{"formula": "H/4H-SiC(112̄0) at 1.9 H per nm², starting from the bare surface", "case": "1.07 nm² supercell", "xc": "r²SCAN+rVV10", "remark": "from a provisional projection", "initial mean ICOHP of intact C–Si backbonds, surface C later bonded to 1 added H [eV]": -8.53, "mean ICOHP per intact C–Si back bond in the modified surface, surface C carrying 1 added H [eV]": -7.19}
{"formula": "initially bare NiSi(010) surface (Pnma, shortest axis b) at an adsorbed N coverage of 10.6 nm⁻²", "case": "1.13 nm² supercell", "xc": "r²SCAN+rVV10", "remark": "a rebuilt layer, which a real surface needn't reach; from a provisional projection; the starting surface has a lower form", "initial mean ICOHP of intact Ni–Si backbonds, surface Ni later bonded to 1 added N [eV]": -1.93, "mean ICOHP per intact Ni–Si back bond in the modified surface, surface Ni carrying 1 added N [eV]": -1.83}